ordered Cs₀.₇₅Rb₀.₂₅Au (P6₃/mmc) / r2SCAN / energy of formation: -0.23 eV/atom
ordered AlTe₀.₅S₂.₅ (P1) / r²SCAN+rVV10 / energy of formation: -0.72 eV/atom
Mg2WSe4 (Pmc21) / r²SCAN+rVV10 / energy of formation: -1.01 eV/atom
GeRuO4 (P21/c) / r2SCAN / energy of formation: -1.50 eV/atom
Sn₂MoNb (P2/c) / r2SCAN / energy of formation: -0.02 eV/atom
Bi₄Al₃Ta₃ (Cm) / r²SCAN+rVV10 / energy of formation: -0.10 eV/atom
Cr5B2 (Cmmm) / r2SCAN / energy of formation: -0.23 eV/atom
MnGeO4 (I41md) / r2SCAN / energy of formation: -1.91 eV/atom
SiO (C2) / r2SCAN / energy of formation: -2.21 eV/atom; vs lab value: SiO (amorphous): formation enthalpy = -103 kcal/mol
BaCuB2O5 (C2) / r²SCAN+U / energy of formation: -2.49 eV/atom
InZnAg₂ (P4/mmm) / r²SCAN+rVV10 / energy of formation: -0.01 eV/atom
FeCeC₂ (Cc) / r2SCAN / energy of formation: -0.25 eV/atom
Zn₂Ag₂O₅ (P2/c) / r2SCAN / energy of formation: -0.71 eV/atom
AlCuYP (P4/nmm) / r²SCAN+rVV10 / energy of formation: -0.78 eV/atom
CoHfSnO6 (P321) / r²SCAN+U+rVV10 / energy of formation: -2.18 eV/atom
GaIn₂Hf₃ (I4mm) / r2SCAN / energy of formation: -0.32 eV/atom
Zr3C (R-3c) / r2SCAN / energy of formation: -0.45 eV/atom
RuNiBa₂Te₆ (P2/m) / r2SCAN / energy of formation: -0.96 eV/atom
Cu3Co4O7 (R3m) / r²SCAN+U / energy of formation: -1.05 eV/atom
GaGeSb (P-3m1) / r²SCAN+rVV10 / energy of formation: -0.05 eV/atom
Sc3AlCrN5 (P3m1) / r2SCAN / energy of formation: -1.64 eV/atom
Al₂CaK₄H₁₂ (R-3m) / r2SCAN / energy of formation: -0.34 eV/atom
SrZrB₂O₆ (P6₃/m) / r2SCAN / energy of formation: -3.17 eV/atom
Cu₅Li₂AsCl (P4/nmm) / r2SCAN / energy of formation: -0.57 eV/atom